Compound & Symmetry & Case & Theory & Nearest-neighbour Cu–Se distance, charge state 0 [angstrom] & Cu off-site displacement, q = 0 [angstrom] & Nearest-neighbour Cu–Se distance, charge state -1 [angstrom] & Cu off-site displacement, q = -1 [angstrom] & Nearest-neighbour Cu–Se distance, charge state -2 [angstrom] & Cu off-site displacement, q = -2 [angstrom] \\
\hline
2H-MoSe2 & P63/mmc & Cu on Mo's site & DD-RSH-CAM & 2.42 & 0.43 & 2.42 & 0.46 & 2.43 & 0.39 \\